Simulation summary

Zn2Si (P-3m1)
functional: DFT-PBEsol
remark: without LO-TO splitting
highest optical phonon frequency at Γ: 211 cm⁻¹

SbB3As4 (P-4m2)
functional: DFT-HSE06
remark: without LO-TO splitting
highest optical phonon frequency at Γ: 747 cm⁻¹

Zr8AlIn (P4/m)
functional: PET-OMat-S (machine-learned potential)
remark: without LO-TO splitting
highest optical phonon frequency at Γ: 264 cm⁻¹

In5PAs2Sb2 (Imm2), +1.2% shear strain between [100] and [001]
functional: PET-MAD-S 1.6 (machine-learned potential)
remark: without LO-TO splitting
highest optical phonon frequency at Γ: 304 cm⁻¹